DFT results

1. indium zinc oxide (amorphous, 1 In per 3 Zn), Zn atom (bonded to 4 O; to 5 O without the defect; 2.42 Å from the defect) at an O vacancy holding one H (charge -1; as H on metal; the missing O was bonded to 1 In and 3 Zn; nearest metals Zn at 2.0 Å, Zn at 2.1 Å, Zn at 2.4 Å, In at 2.5 Å and Zn at 3.1 Å): LAK on r²SCAN geometries (remark: such values missed their lab check; a learned potential made the glass; it may ionize in a larger cell; metals trap two of the electrons, and in HSE06 such forms are almost never as stable as charge +1; includes a lasting rearrangement of the glass; the sign means little, as η is near 1) quadrupole coupling C_Q of ⁶⁷Zn 24.8 MHz
2. the reaction cyclo[CH2CH2CH2CH2CH2]* → cyclo[CH2CH2CH2CH2CH]* + H* on Al-terminated Al3Ti(110): rev-vdW-DF2 C-H distance in the transition state (breaking bond) 1.64 Å, magnitude of the transition state's imaginary frequency (rigid slab) 1218 cm-1, net Bader charge on the adsorbate in the transition state -0.92 e, zero-point correction to the forward barrier -0.18 eV
3. orthorhombic Pca2_1 HfO2 doped with Si on 3.12% of the cation sites, with uncompensated vacancies on 1.56% of the O sites, σ = 0, Hf31SiO63 SQS (one configuration), monodomain, direction 1 = longest axis, direction 3 = +P defined from the fluorite structure: LDA (remark: not checked against measurements) elastic constant C11 408 GPa, elastic constant C22 410 GPa, elastic constant C33 389 GPa, elastic constant C23 143 GPa, elastic constant C13 131 GPa, elastic constant C12 168 GPa
4. 4H-SiC, W substitutional on Si (WSi), site 2a, first coordination shell 4 × C, average site–C distance 1.88 Å: r²SCAN with HSE06 band edges highest stable charge 2 e, lowest stable charge 0.00 e
5. clean TiSi2(001) with the C54 structure, reaction Ru(tmm)(CO)3 → Ru(tmm)(CO)2* + CO* (with further changes of bonds; Ru(tmm)(CO)3 = tricarbonyl(trimethylenemethane)ruthenium), simulation cell cross-section 1.57 nm²: rev-vdW-DF2//r²SCAN+rVV10 (remark: not checked against measurements; other bonds change too; the slab has a lower form) reaction energy (from the separated reactants to the adsorbed products, with the surface annealed) -3.62 eV
6. SiClCH3* on Si-terminated NbSi2(10-12): rev-vdW-DF2 net Bader charge on the adsorbate -0.04 e, work function change on adsorption (one adsorbate per 1.53 nm²) -0.22 eV, highest harmonic wavenumber of the adsorbate 3035 cm-1
7. atomic H adsorbed on Ni/Si-terminated NiSi(111) precovered with 2.6 H per nm², cell cross-section 1.54 nm^2: rev-vdW-DF2 (remark: the layer rearranges into a higher form than its reference, and a lower one may exist) shortest bond from adsorbate H to surface Si 1.50 Å
8. Ge, complex formed by a N substitutional and a Si substitutional (NGe–SiGe), at the measured lattice, charge +1, C3v symmetry, local vibrational mode: the 4th highest of 4, shared by the defect's N and Si: r2SCAN share of the mode's kinetic energy (on the defect's Si) 0.48, share of the mode's kinetic energy (on the defect's N) 0.14, share of the mode's kinetic energy (on a Ge 2.48 Å from the defect's Si, the highest in share of 3 such) 0.06, share of the mode's kinetic energy (on a Ge 2.48 Å from the defect's Si, the 2nd highest in share of 3 such) 0.05, share of the mode's kinetic energy (on a Ge 2.20 Å from the defect's N, the highest in share of 3 such) 0.04, share of the mode's kinetic energy (on a Ge 2.20 Å from the defect's N, the 2nd highest in share of 3 such) 0.04
9. Ti_Sc at the Σ5 (210)[001] STGB in L1₂ Al3Sc, on the Sc site under the strongest compression, 1 solute/1.12 nm²: r2SCAN (remark: not checked against measurements) segregation energy from a substitutional site in bulk Al3Sc (negative if bound) -0.05 eV
10. clean (-111) face of ZrO2 in the monoclinic phase, Cl atom (in Cl3Si; bonded to Si, and to Zr of the surface; one of 2 alike) of reacted SiCl4 (split into Cl3Si (on O and Zr) and Cl (on Zr)), coverage 0.75 × 10¹⁴ cm⁻²: HSE06 ΔSCF on r²SCAN+rVV10 geometries (remark: not checked against measurements; other products may be lower) core-level Cl 2p3/2 binding-energy shift (relative to Cl bonded to Si in gaseous SiCl4) -1.09 eV
11. (0001) slab in vacuum with 10 cation layers cleaved from bulk wurtzite AlN (space group P6_3mc), bare surfaces: r²SCAN+rVV10 (remark: not checked against measurements) spacing between cation layers 1 and 2 (counted from the polarization's positive face) 2.514 Å, spacing between cation layers 2 and 3 (counted from the polarization's positive face) 2.467 Å, spacing between cation layers 3 and 4 (counted from the polarization's positive face) 2.465 Å, spacing between cation layers 4 and 5 (counted from the polarization's positive face) 2.466 Å, spacing between cation layers 5 and 6 (counted from the polarization's positive face) 2.466 Å, spacing between cation layers 6 and 7 (counted from the polarization's positive face) 2.467 Å
12. fluorinated silica glass (SiOF) at 7 at.% F (simulated as Si36F8O68), reaction Si-O + HF → Si-F + H-O of one molecule with one Si-O bond, a single typical 1.63 Å bond between the attacked Si (bound to 4 O) and the leaving O (bound to 2 Si, bond angle 130°): r²SCAN+rVV10 (remark: this method missed its lab check on reaction energies; the glass is a bond-switching model) reaction energy (from the free gas and the empty glass, negative if favourable) -0.21 eV
13. AlH2(N(CH3)3)(ads) → AlH(N(CH3)3)(ads) + H(ads) on CoAl(110) (Al/Co-terminated): rev-vdW-DF2 Al-H distance in the transition state (breaking bond) 2.14 Å, magnitude of the transition state's imaginary frequency (rigid slab) 329 cm-1, net Bader charge on the adsorbate in the transition state 0.71 e
14. ZrO2 (polar orthorhombic, Pca2_1) co-doped with Al on 6.25% and Y on 6.25% of cation sites, with charge-compensating vacancies on 3.12% of the O sublattice, zero external stress, random alloy modelled by one Zr28Al2Y2O62 SQS: r2SCAN (remark: not checked against measurements; a more distorted form of the stress-free polar phase is lower) mean optical permittivity 4.80
15. reaction Mo((CH3)3CN)2* → Mo(CH3C(CH2)(CH3)N)((CH3)3CN)* + H* on Si-terminated Mo3Si(110): rev-vdW-DF2 (remark: this method missed its lab check) activation barrier from the adsorbed reactant 0.99 eV
16. gas-phase reaction Te(SiMe3)2 + H2O → Te(SiMe3)(OH) + SiHMe3: ωB97M-V//PBE0-D3(BJ) (remark: not checked against measurements; the barrier from the reactants' complex may be much higher) activation enthalpy at 298 K (one step, from separated reactants) 311.4 kJ/mol, Gibbs energy of activation at 298 K and 1 bar (one step, from separated reactants) 351 kJ/mol, Gibbs energy of activation at 500 K and 1 bar (one step, from separated reactants) 379 kJ/mol, Gibbs energy of activation at 700 K and 1 bar (one step, from separated reactants) 408 kJ/mol